SrZn2SnSi in I4mm / LDA / density of states within about 0.2 eV of the Fermi level 0.241 states/eV per atom
TiV₂Si₆ in C222, same cell size and shape as TiNb₂Si₆ / WC / density of states within about 0.2 eV of the Fermi level 0.380 states/eV per atom
Y₃Mg in Pm3̄m / HSE06 / density of states within about 0.2 eV of the Fermi level 1.050 states/eV per atom / mean Fermi velocity 2.880 10⁵ m/s
NaRhF₆ in R3̄ / r²SCAN+rVV10 / density of states within about 0.2 eV of the Fermi level 0.677 states/eV per atom / spin polarisation near the Fermi level -100 % / largest spin moment on one atom 1.096 μB